First-principles data

| Crystal | Space group | System | Theory | Result |
|---|---|---|---|---|
| In2Ga3As3Sb2(010) surface | Cm | 8.5 Å thick film | r²SCAN+D3(BJ)-ATM | EA 3.79 eV |
| MgGaNO | Pca21 | (100) surface, 8.4 Å film | DFT (LDA) | ionization potential 5.33 eV |
| Rb3TcO4 | I-42m | - | DFT-HSE06 | crystallographic density Dx 4.008 g/cm3; mean nearest-neighbor separation 2.181 Å; lattice parameter along the a axis 6.414 Å; c lattice constant 8.425 Å; Rb–neighbour distance averaged over the 4 closest atoms 2.824 Å |
| HfPtNiIn(110) surface | F-43m | 6.8 Å thick film | DFT-PBEsol | average DOS within approximately ±0.2 eV of the Fermi level 0.568 states/eV per atom |
| CdZn4Se4Te | R3m | - | HISS+SOC | theoretical E_gap 0.64 eV |
| CrNi14Ga | P4/mmm | - | PBEsol+DMFT | largest long-lived d-shell local moment in the paramagnetic state 2.354 μ_B; max. instantaneous d moment 3.020 μ_B |
| AlAsO4 | Cmmm | Cl substituting for O (next to 2 Al and 1 As), 1 in 32 | DFT-PBEsol | ΔE_sub 5.27 eV |
| CaZn2Al2 | Cmme | Tl at the Al position (5-fold site), 1-in-12 replacement | DFT (LDA) | average DOS within approximately ±0.4 eV of the Fermi level 0.345 states/eV per atom |